[r2SCAN+U, from the elastic constants] trigonal V4Ta2O9 (P-3c1, #165): longitudinal sound velocity vl (polycrystalline average) = 6.17 km s⁻¹, S-wave velocity VS of the polycrystalline aggregate = 3.14 km s⁻¹, θD from the elastic constants Cij = 468 K
[r2SCAN, from the elastic constants] triclinic GaP3N6 (P1, #1): longitudinal sound velocity vl (polycrystalline average) = 8.95 km s⁻¹, S-wave velocity VS of the polycrystalline aggregate = 5.40 km s⁻¹, θD from the elastic constants Cij = 790 K
[r2SCAN+rVV10, from the elastic constants] LiGaGe2Si5As2 (P31m): longitudinal sound velocity vl (polycrystalline average) = 5.49 km s⁻¹, S-wave velocity VS of the polycrystalline aggregate = 2.97 km s⁻¹, θD from the elastic constants Cij = 338 K
[r2SCAN, from the elastic constants] orthorhombic ZrSc2O5 (Cmcm, #63): longitudinal sound velocity vl (polycrystalline average) = 7.97 km s⁻¹, S-wave velocity VS of the polycrystalline aggregate = 4.06 km s⁻¹, θD from the elastic constants Cij = 565 K
[r2SCAN, from the elastic constants] trigonal YGeAsO6 (P312, #149): longitudinal sound velocity vl (polycrystalline average) = 7.48 km s⁻¹, S-wave velocity VS of the polycrystalline aggregate = 4.10 km s⁻¹, θD from the elastic constants Cij = 600 K
[r2SCAN, from the elastic constants] tetragonal phosphorus oxynitride (I4_1/a, #88): longitudinal sound velocity vl (polycrystalline average) = 4.99 km s⁻¹, S-wave velocity VS of the polycrystalline aggregate = 3.78 km s⁻¹, θD from the elastic constants Cij = 455 K
[r2SCAN+U, from the elastic constants] monoclinic K5CuO4 (Cc, #9): longitudinal sound velocity vl (polycrystalline average) = 3.81 km s⁻¹, S-wave velocity VS of the polycrystalline aggregate = 1.91 km s⁻¹, θD from the elastic constants Cij = 225 K
[r2SCAN+rVV10, from the elastic constants] orthorhombic AgBa8P5 (P222_1, #17): longitudinal sound velocity vl (polycrystalline average) = 3.51 km s⁻¹, S-wave velocity VS of the polycrystalline aggregate = 1.99 km s⁻¹, θD from the elastic constants Cij = 203 K
[r2SCAN+D3, from the elastic constants] orthorhombic NbTiCsO5 (Pnma, #62): longitudinal sound velocity vl (polycrystalline average) = 5.26 km s⁻¹, S-wave velocity VS of the polycrystalline aggregate = 2.89 km s⁻¹, θD from the elastic constants Cij = 376 K
[r2SCAN+rVV10, from the elastic constants] wurtzite MgS (P63mc): longitudinal sound velocity vl (polycrystalline average) = 6.51 km s⁻¹, S-wave velocity VS of the polycrystalline aggregate = 3.13 km s⁻¹, θD from the elastic constants Cij = 371 K
[r2SCAN, from the elastic constants] Tl2Ba2Mg11Sb2F34 (P-1): longitudinal sound velocity vl (polycrystalline average) = 4.78 km s⁻¹, S-wave velocity VS of the polycrystalline aggregate = 2.70 km s⁻¹, θD from the elastic constants Cij = 380 K
[r2SCAN, from the elastic constants] trigonal Al4GaAs5 (P3m1, #156): longitudinal sound velocity vl (polycrystalline average) = 5.80 km s⁻¹, S-wave velocity VS of the polycrystalline aggregate = 3.35 km s⁻¹, θD from the elastic constants Cij = 388 K
[r2SCAN, from the elastic constants] tetragonal PtBe5Te6 (P4_2/mmc, #131): longitudinal sound velocity vl (polycrystalline average) = 4.22 km s⁻¹, S-wave velocity VS of the polycrystalline aggregate = 2.31 km s⁻¹, θD from the elastic constants Cij = 267 K
[r2SCAN, from the elastic constants] antifluorite potassium oxide: longitudinal sound velocity vl (polycrystalline average) = 4.64 km s⁻¹, S-wave velocity VS of the polycrystalline aggregate = 2.47 km s⁻¹, θD from the elastic constants Cij = 289 K
[r2SCAN+rVV10, from the elastic constants] orthorhombic Mg2NaK3Si2O8 (Pca2_1, #29): longitudinal sound velocity vl (polycrystalline average) = 6.37 km s⁻¹, S-wave velocity VS of the polycrystalline aggregate = 3.60 km s⁻¹, θD from the elastic constants Cij = 494 K
[r2SCAN, from the elastic constants] tetragonal La2CaBaO2F6 (P4mm, #99): longitudinal sound velocity vl (polycrystalline average) = 5.33 km s⁻¹, S-wave velocity VS of the polycrystalline aggregate = 2.80 km s⁻¹, θD from the elastic constants Cij = 365 K